Calculations on an O atom (bonded to 3 Ga; 3.67 Å from the defect) at interstitial H (charge -1; as a hydroxyl; nearest metals Ga at 2.5 Å, Ga at 2.5 Å, Ga at 2.5 Å, Zn at 2.6 Å and Ga at 3.2 Å) in a-GaZnO (Ga:Zn = 5:1) with r2SCAN (remark: not checked against measurements; a learned potential made the glass; metals trap two of the electrons; without the cell's charged background, about 0.2 eV higher per unit of positive charge; with the core hole its sign may differ) yield an initial-state ΔBE(O 1s) vs. the O mean in the defect-free film of 0.44 eV and a ΔE_B(O 1s, initial state) with respect to the same site in the defect-free cell of 0.21 eV. With r2SCAN, we obtain for an O atom (bonded to 2 In and 2 Zn; 4.00 Å from the defect) at interstitial H (charge -1; as H on metal; nearest metals Zn at 1.6 Å, In at 1.9 Å, Zn at 2.7 Å, Zn at 3.0 Å and Zn at 3.1 Å) in a-InZnO (In:Zn = 1:3) (remark: not checked against measurements; a learned potential made the glass; usually not the lowest form at this charge; without the cell's charged background, about 0.2 eV higher per unit of positive charge; with the core hole its sign may differ) an initial-state ΔBE(O 1s) vs. the O mean in the defect-free film of 0.10 eV and a ΔE_B(O 1s, initial state) with respect to the same site in the defect-free cell of -0.20 eV.